DFT results

At the DFT (r2SCAN) level, Ir-site Fe in Ir₃Cr [Pm3̄m, No. 221] (1 in every 24 substituted) shows a cell length a of 3.804 angstrom, a mean dopant–neighbour distance over the 12 closest atoms of 2.696 angstrom and a per-atom volume change ΔV/V_0 of -0.140 %. According to DFT (r2SCAN), Fe-site Sb in Al₃Fe₂Si [Fd3̄m, No. 227] (1 in every 8 substituted) has a cell length a of 10.88 angstrom, a mean dopant–neighbour distance over the 12 closest atoms of 2.715 angstrom and a per-atom volume change ΔV/V_0 of 6.153 %. According to DFT (r2SCAN), Ga-site Al (site 1 of 2) in GaInScN₃ [C2/m, No. 12] (1 in every 4 substituted) has a cell length a of 16.37 angstrom, a lattice parameter b of 3.168 angstrom, a c-axis length of 5.408 angstrom, a mean dopant–neighbour distance over the 6 closest atoms of 2.133 angstrom and a per-atom volume change ΔV/V_0 of -0.813 %. According to r²SCAN+D3(BJ), S-site Bi (site 4 of 4) in WTaS₄ [R3m, No. 160] (1 in every 16 substituted) has a cell length a of 3.214 angstrom, a c-axis length of 38.49 angstrom, a mean dopant–neighbour distance over the 3 closest atoms of 3.008 angstrom and a per-atom volume change ΔV/V_0 of 3.186 %. At the DFT (r2SCAN) level, Al₂WNb₃C₂ [P3m1, No. 156] shows a cell length a of 3.082 angstrom and a c-axis length of 13.81 angstrom. At the hybrid DFT (HSE06) level, ordered In₀.₂₅Al₀.₇₅N [P2₁, No. 4] shows a cell length a of 5.556 angstrom, a lattice parameter b of 5.133 angstrom and a c-axis length of 6.430 angstrom. According to DFT (r2SCAN), an ultrathin sheet of InScS₃ has a cell length a of 3.853 angstrom, a lattice parameter b of 6.496 angstrom and a distance between the outermost atomic planes of 7.362 angstrom. According to DFT (r2SCAN), ordered PbS₀.₄Se₀.₆ [C2/m, No. 12] has a cell length a of 7.466 angstrom, a lattice parameter b of 4.310 angstrom and a c-axis length of 17.77 angstrom. At the DFT (r2SCAN) level, Mo-site Zn in Al₅Mo [R3̄c, No. 167] (1 in every 8 substituted) shows a cell length a of 4.895 angstrom, a c-axis length of 26.44 angstrom, a mean dopant–neighbour distance over the 12 closest atoms of 2.818 angstrom and a per-atom volume change ΔV/V_0 of 0.567 %. According to DFT (r2SCAN), Ni-site Co (site 2 of 2) in SnZnNi₆ [P6̄m2, No. 187] (1 in every 18 substituted) has a cell length a of 5.145 angstrom, a c-axis length of 4.136 angstrom, a mean dopant–neighbour distance over the 12 closest atoms of 2.552 angstrom and a per-atom volume change ΔV/V_0 of 0.254 %. At the r²SCAN+D3(BJ) level, Sb-site As (3-fold site) in stibnite (diantimony trisulfide) (1 in every 16 substituted) shows a cell length a of 11.46 angstrom, a lattice parameter b of 3.823 angstrom, a c-axis length of 11.17 angstrom, a mean dopant–neighbour distance over the 3 closest atoms of 2.310 angstrom and a per-atom volume change ΔV/V_0 of -0.566 %. At the DFT (r2SCAN) level, Ir₂B₃ [P6₃/mmc, No. 194] shows a cell length a of 3.112 angstrom, a c-axis length of 12.11 angstrom, a density of 13.63 g/cm³, an avg. NN distance r_NN of 2.125 angstrom and a min. internuclear distance of 2.033 angstrom.